Calculated properties

Within r2SCAN+rVV10, a surface Al atom (bonded to 3 O, and to Ru of the adsorbate; 0.5 Å below the adsorbate-free surface's top heavy atom) beside intact adsorbed RuCp2 on bare a-Al2O3 surface (θ = 0.90 nm⁻²) (remark: one small patch, and a learned potential made the glass; a bond of the surface opens) is found to have a shortest bond length Al-O of 1.72 Å, a longest bond length Al-O of 1.80 Å and a bond length Al-Ru (to the adsorbate) of 2.64 Å.